| crystal | space group | system | method | remark | result |
|---|---|---|---|---|---|
| antipolar orthorhombic (Pbca) HfO2 doped with 6.25 cat.% Fe, charge-compensated by oxygen vacancies on 1.56% of the O sites | - | zero external stress, random alloy modelled by one Hf30Fe2O63 SQS | HSE06 on r2SCAN+rVV10 geometries | not checked against measurements | energy relative to the polar Pca21 phase -6.4 meV per formula unit |
| polar orthorhombic (Pca21) ZrO2 with Si on 6.25% of the cation sites | - | (001) film at -3% biaxial strain, one quasi-random Zr30Si2O64 cell, uniform polarization reversal with the polar and spacer layers swapping roles | r2SCAN+rVV10 | - | volume per cation site (at the transition state) 32.36 Å³; theoretical band gap (at the transition state) 4.48 eV |
| a-In–Ga–Zn–O with cation ratio In:Ga:Zn = 2:1:1 | - | In atom (bonded to 5 O and 1 H; to 5 O without the defect; 2.28 Å from the defect) at an O vacancy holding two H (charge 0; as two H on metals; the missing O was bonded to 3 In and 1 Zn; nearest metals In at 2.0 Å, In at 2.2 Å, In at 2.3 Å, Zn at 3.1 Å and Ga at 3.6 Å) | r2SCAN meta-GGA | such values missed their lab check, which had only other elements; a learned potential made the glass | quadrupole coupling C_Q of ¹¹⁵In 217 MHz; field-gradient asymmetry η 0.53 |
| GaN | - | Mn_Ga center, charge 0, spin 2, about C3v symmetry, nucleus: Ga with 4 N at 1.94 to 1.95 Å, 4.5 Å from the atom with the most spin, mean of 3 alike | r2SCAN on HSE06 geometries | the isotropic part lacks core polarization; in a test radical the isotropic part was over 25% off the all-electron value | isotropic ⁶⁹Ga hyperfine coupling a 0.31 MHz; axial ⁶⁹Ga hyperfine coupling b (A∥ = a + 2b) 0.20 MHz |
| Ti(OH)4(H2O)2 + C2H4O3 = Ti(C2H3O3)(OH)3(H2O) + 2 H2O (aqueous) | - | ligand, in any protonation state: glycolate | LC-ωPBE-D3(BJ)/SMD//B3LYP-D4 with no outer waters | not checked against measurements, and ωB97M-V/SMD's mean absolute error on binding constants is 8.1 log units | log10 of the equilibrium constant at 25 °C 8.8 |
| alpha-quartz SiO2 | P3221 | As on Si's site next to N on O's site, charge -1, spin 1/2, about C1 symmetry, nucleus: As with 1 N at 1.70 Å and 3 O at 1.80 to 1.95 Å, part of the defect and with the most spin | PBEsol on HSE06 geometries | this charge is never the stable one; the isotropic part lacks core polarization; in a test radical the isotropic part was over 25% off the all-electron value | isotropic ⁷⁵As hyperfine coupling a 3437 MHz; axial ⁷⁵As hyperfine coupling b (A∥ = a + 2b) 82.3 MHz |
| reaction CH2CHCH(CH2)O* + O* → CH2CH(O)CHCH* + OH* on the Ir(111) surface | - | - | optB88-vdW//rev-vdW-DF2 | the same calculation in rev-vdW-DF2 missed its lab check | activation barrier from the separately adsorbed reactants 1.45 eV |
| substitutional B on the Ta site 3.3 Å below the N-terminated ε-TaN(10-11) surface | - | B displaced from the lattice site after relaxation | rev-vdW-DF2 | - | height of B above the clean surface's top atoms -3.10 Å; displacement of B from the lattice site 0.88 Å; distance from B to the nearest N 1.56 Å; Bader charge of B 0.99 e; largest displacement of a host atom 0.41 Å |
| clean TiN (100) facet | - | reaction [C2H6N]* + Ru(EtCp)2 → EtCp* + [C2H6N]Ru(EtCp) (Ru(EtCp)2 = bis(ethylcyclopentadienyl)ruthenium) at a full inhibitor layer of bis(dimethylamino)dimethylsilane (bound by SiMe2(NMe2)2 → SiC4H12N* + C2H6N*; 1.1 per nm²), less one molecule per cell,, surface cell area 1.78 nm², p = 10 Pa | transition-state theory on r2SCAN+rVV10 | not checked against measurements; from a constrained structure, not a true saddle; with estimated vibrations | log10 of the prefactor of the reaction from the adsorbed state in s⁻¹ (250 °C) 13.5; log10 of the rate constant of the reaction from the adsorbed state in s⁻¹ (250 °C) -12.1 |
| Ru(0001)-p(2×2)-O (θ = 1/4, hcp sites) | - | Si atom (bonded to 3 Cl and Si) of intact adsorbed Si2Cl6, coverage = 0.99/nm2 | RPBE ΔSCF on r2SCAN+rVV10 geometries | not checked against measurements; at best metastable, as a reacted form is lower | core-level Si 2p3/2 binding-energy shift (relative to Si bonded to 3 Cl and Si in gaseous Si2Cl6, after adding the adsorbate-free surface's work function) -2.41 eV |
| unsupported (010) nanosheet comprising 6 cationic layers of m-Hf0.5Zr0.5O2 (P21/c) | - | clean slab, biaxial strain ε = +3%, Hf planes alternating with Zr planes | r2SCAN+rVV10 | not checked against measurements | mean bond length in cation layer 1 (counted from the face with the higher vacuum level) 2.108 Å; mean bond length in cation layer 2 (counted from the face with the higher vacuum level) 2.151 Å; mean bond length in cation layer 3 (counted from the face with the higher vacuum level) 2.147 Å; mean bond length in cation layer 4 (counted from the face with the higher vacuum level) 2.144 Å; mean bond length in cation layer 5 (counted from the face with the higher vacuum level) 2.153 Å; mean bond length in cation layer 6 (counted from the face with the higher vacuum level) 2.112 Å |
| non-crystalline Al2O3 with 7.2 surface OH groups per square nanometer | - | reaction [C5H7O2]* + WCl5 → Cl* + [C5H7O2]WCl4 at a full inhibitor layer of acetylacetone (enol) (bound by Hacac + OH* → C5H7O2* + H2O; 3.6 per nm²), surface cell area 1.11 nm², p = 10 Pa | transition-state theory on HSE06-D3(BJ)//r2SCAN+rVV10 | not checked against measurements; from a constrained structure, not a true saddle; one patch of a glass that a learned potential made; the slab has a lower form; the true top may be higher; with estimated vibrations | log10 of the net rate per site in s⁻¹, ignoring competing reactions (250 °C) -24.8; log10 of the net rate per site in s⁻¹, ignoring competing reactions (400 °C) -19.4; log10 of the net rate per site in s⁻¹, ignoring competing reactions (550 °C) -16.0 |
| cubic WN | Pm-3m | F_i center, minimum-energy configuration, F_N plus kicked-out N, F coordination 4 W + 1 N, off-lattice host N, F2(g) as the F reservoir | r2SCAN meta-GGA | not checked against measurements; the lowest interstitial has a host atom off its site, which may take a high barrier to reach; in the undisturbed crystal it would dissolve less, bind to vacancies much more strongly and perhaps move faster | solution energy (without zero-point energy) -1.20 eV; solution energy (with zero-point energy) -1.17 eV |
| amorphous-phase InGaZnO4 | - | Zn atom (bonded to 4 O at 1.88 to 2.23 Å), sample 4, generated by quenching, no defect introduced | r2SCAN meta-GGA | such values missed their lab check; a learned potential made the glass | quadrupole coupling C_Q of ⁶⁷Zn 23.9 MHz; field-gradient asymmetry η 0.69 |
| monoclinic ZrO2 | - | V_O-H_i associate, ground-state structure at each charge state q | HSE06 hybrid DFT | not checked against measurements | change in formation energy at a hydrostatic volume change of -1.5% (charge -1, Fermi level at the valence band top) 26 meV; change in formation energy at a hydrostatic volume change of +1.5% (charge -1, Fermi level at the valence band top) -8 meV; change in formation energy at -2% biaxial strain in the (001) plane (charge -1, Fermi level at the valence band top) 197 meV; change in formation energy at +2% biaxial strain in the (001) plane (charge -1, Fermi level at the valence band top) -158 meV; change in formation energy at -1% strain under uniaxial stress along [100] (charge -1, Fermi level at the valence band top) 72 meV; change in formation energy at +1% strain under uniaxial stress along [100] (charge -1, Fermi level at the valence band top) -71 meV |
| 4H-SiC | - | W_Si center, 4H, Si(k) site, q = +2, defect concentration 1×10²⁰ cm⁻³, free-carrier scattering neglected, directionally averaged | r2SCAN + T-matrix and Boltzmann transport | this method missed its lab check on dopants that give free carriers; the defect's scattering is probably a little low | reduction of the lattice thermal conductivity at 300 K 71 %; added thermal resistivity at 300 K 5.6 m K/kW |